{"compound": "copper gallium aluminum oxide Cu8Ga7AlO16", "space_group": "P1", "system": "(100)-oriented surface", "method": "DFT-r2SCAN", "surface energy [J/m²]": 0.93}
{"compound": "HfPd12Pb3", "space_group": "P4/mmm", "system": "(001) surface", "method": "RPBE", "remark": "on the Pd side of (001), nearest to Pd", "energy of H2's fragments side by side in RPBE [eV]": 0.02}
{"compound": "Ba3Sc4O9", "space_group": "R-3m", "system": "(10-17) surface", "method": "DFT-r2SCAN", "surface energy [J/m²]": 1.08}
{"compound": "beryllium gallium telluride BeGa2Te4", "space_group": "I-4", "method": "r2SCAN+rVV10", "energy of formation [eV per atom]": -0.41}
{"compound": "CsCl-type CdSr", "system": "no spin", "method": "DFT-r2SCAN", "calculated band gap [eV]": 0.00}
{"compound": "cesium hafnium selenide Cs2HfSe3", "space_group": "Cmcm", "system": "(111)-oriented surface", "method": "r2SCAN+rVV10", "surface energy [J/m²]": 0.34}
{"compound": "Nb5Se2S2", "space_group": "C2/m", "system": "(001)-oriented surface", "method": "DFT-r2SCAN", "surface energy [J/m²]": 0.74}
{"compound": "intermetallic Fe3Co5", "space_group": "Cmmm", "system": "(221)-oriented surface", "method": "DFT-r2SCAN", "adsorption energy of O by r2SCAN [eV]": -0.814}
{"compound": "yttrium zirconium nitride Y3Zr5N8", "space_group": "R-3m", "method": "DFT-r2SCAN", "energy of formation [eV per atom]": -1.96}
{"compound": "Ta3O6N", "space_group": "Cm", "method": "r2SCAN+rVV10", "remark": "or more", "hole mass in the heaviest direction [mₑ]": 50}
{"compound": "Cu3GdPb2Sr2O8", "space_group": "P4/mmm", "method": "DFT-r2SCAN", "density [g/cm³]": 7.69, "energy above competing phases [meV/atom]": 11, "cohesive energy [eV/atom]": 4.88}
{"compound": "intermetallic MoCr7", "space_group": "R-3m", "method": "DFT-r2SCAN", "calculated band gap [eV]": 0.00}
{"compound": "tantalum silver germanide Ta18AgGe11", "space_group": "C2", "method": "DFT-r2SCAN", "energy of formation [eV per atom]": -0.28}
{"compound": "intermetallic YAu", "space_group": "Cmcm", "method": "DFT-r2SCAN", "density [g/cm³]": 9.98, "energy above competing phases [meV/atom]": -91, "cohesive energy [eV/atom]": 4.72, "states at Fermi level [per eV per atom]": 0.72}
{"compound": "calcium indium selenide CaIn2Se4", "space_group": "R-3m", "method": "G0W0 from r2SCAN (with r2SCAN's spin-orbit coupling added)", "calculated least direct gap by G0W0 with spin-orbit coupling [eV]": 1.20, "calculated excess of the least direct gap over the band gap by G0W0 with spin-orbit coupling [eV]": 0.00}
{"compound": "nickel zinc boride Ni20Zn3B6", "space_group": "Fm-3m", "method": "DFT-r2SCAN", "energy of formation [eV per atom]": -0.27}
{"compound": "sodium magnesium tin telluride Na2MgSnTe4", "space_group": "C2", "method": "r2SCAN+rVV10", "shear modulus [GPa]": 11, "Young's modulus [GPa]": 26}
{"compound": "strontium titanium nitride SrTiN2", "space_group": "P4/nmm", "method": "DFT-r2SCAN", "energy of formation [eV per atom]": -1.61}
{"compound": "intermetallic Pd3Cu13", "space_group": "Amm2", "method": "DFT-r2SCAN", "net moment [μB per atom]": 0.00}
{"compound": "potassium lithium telluride KLiTe", "space_group": "P4/nmm", "method": "HSE06+D3", "net moment [μB per atom]": 0.00}
{"compound": "silver indium gallium oxide Ag2InGaO4", "space_group": "C2/m", "method": "DD-r2SCANH with spin-orbit coupling", "calculated band gap [eV]": 2.26}
{"compound": "KLuO2", "space_group": "R-3m", "system": "(10-14) surface", "method": "r2SCAN+rVV10", "surface energy [J/m²]": 0.86}
{"compound": "intermetallic Y2Ni2In", "space_group": "Cmmm", "system": "(061)-oriented surface, no spin", "method": "DFT-r2SCAN", "work function [eV]": 3.47}
{"compound": "nickel tantalum oxide NiTa2O6", "space_group": "P4_2/mnm", "method": "DFT-r2SCAN", "density [g/cm³]": 8.45, "energy above competing phases [meV/atom]": -32, "cohesive energy [eV/atom]": 6.87}